formula, space group, case, functional, remark, result
AlC4SiV6, P-6m2, -, AM05, -, "near-Fermi-level density of states (DOS, window half-width ≈ 0.4 eV) 0.584 states/eV per atom"
AsGa3Sb2, Imm2, "ε_[100] = -2.4%, uniaxial", PBE+D3, -, energy difference ΔE with respect to the unstrained lattice 4.794 meV per atom; uniaxial tensile stress (negative in compression) -2.187 GPa
HfTe4W, -, two-dimensional structure, GGA-PBEsol, -, "near-Fermi-level density of states (DOS, window half-width ≈ 0.2 eV) 0.597 states/eV per atom"
LiMg5O3F5, R3m, -, SevenNet-0 (machine-learned potential), -, VRH shear modulus G 40.21 GPa; Hill Young's modulus EH 103.0 GPa; elastic stiffness constant C11 147.6 GPa; elastic stiffness constant C12 55.63 GPa; elastic stiffness constant C13 40.75 GPa; elastic stiffness constant C33 137.6 GPa
14H-SiC, P3m1, +1.5% biaxial strain in the (10-10) plane, EDIP (force field), -, energy difference ΔE with respect to the unstrained lattice 6.990 meV per atom; ⟨σ∥⟩ (tension positive) 7.062 GPa
Br6Cs2HfV, P-3m1, -, RPBE, doubtful; without LO-TO splitting, ω_max(Γ) 177 cm-1
CdPbTe2, R-3m, -, GGA-PBEsol, -, VRH shear modulus G 20.07 GPa; Hill Young's modulus EH 53.09 GPa; elastic stiffness constant C11 75.48 GPa; elastic stiffness constant C12 35.29 GPa; elastic stiffness constant C13 39.82 GPa; elastic stiffness constant C33 68.86 GPa
iron monosulfide, P4/nmm, -, rev-vdW-DF2, -, "near-Fermi-level density of states (DOS, window half-width ≈ 0.2 eV) 0.527 states/eV per atom; Fermi velocity averaged over the Fermi surface 3.086 10⁵ m/s"